titanium dioxide (Pmmn, #59), carriers: both by a model fitted to full electron-phonon transport (PBEsol, on bands fitted to HSE06's, with spin-orbit coupling) => highest direction-averaged electron power factor (PF), modelled by a fit to full matrix elements 14 μW/(cm K²)
BiMgAlS4 (P4/nnc, #126) by HSE06, on the structure from r2SCAN, of the electrons alone, at long wavelengths => index of refraction calculated with HSE06 2.591, Δn (HSE06) 0.352
Ag2In2Te3S (C2) by r2SCAN+rVV10 => formation energy -0.37 eV atom⁻¹
HoScMg (Pnma, #62) by PBEsol => density 5.13 g/cm3, electronic density of states at the Fermi level N(E_F) 1.24 per eV per atom